When a substitutional carbon impurity at the silicon site in β-Si3N4 (charge +1, spin 1/2, about Cs symmetry, nucleus: N with 3 Si at 1.73 to 1.75 Å, 2.77 Å from the atom with the most spin, mean of 2 alike) is calculated with DD-PBE0 on HSE06 geometries, the isotropic ¹⁴N hfcc is 6.48 MHz, the axial part b of the ¹⁴N hyperfine interaction (A∥ = a_iso + 2b) is 3.89 MHz, the ¹⁴N nuclear quadrupole coupling constant is -1.91 MHz and the site spin magnetisation (Voronoi-cell integration) is 0.066 electrons.